Calculated properties

Q: What does PBE0@PBE give for Sr2HfSnO6 (space group I4/m, no. 87) (-2% uniaxial strain along [110])?
A: The calculated band gap is 6.43 eV.

Task: estimate the DFT (PBE) result for CrNbCSi (space group R3m) (-2.4% biaxial strain in the (0001) plane, other dimensions held).
Answer: calculated band gap 0.00 eV

Q: What does optB86b-vdW give for Ni2MnIn (space group Fm-3m, no. 225)?
A: The calculated band gap is 0.00 eV.

Q: What does DFT (PBE) give for SnSi4C5 (space group I-4m2)?
A: The calculated band gap is 1.14 eV.